First-principles data

With r2SCAN, we obtain for the L12 Al3Sc(111) / 7 atomic planes of Ti-terminated rock-salt TiN(111) / L12 Al3Sc(111) junction (listed from the bottom up, matched at 1:4:1 surface cells, strained by up to 2.3%, close-packed rows parallel, the two leads aligned) (remark: an idealized interface) an interlayer separation d (lower Al3Sc/TiN) of 2.32 Å, a shortest Al-N contact at the bottom TiN-on-Al3Sc interface of 3.81 Å, a shortest Al-Ti contact at the bottom TiN-on-Al3Sc interface of 2.82 Å and a shortest Sc-Ti contact at the bottom TiN-on-Al3Sc interface of 3.00 Å.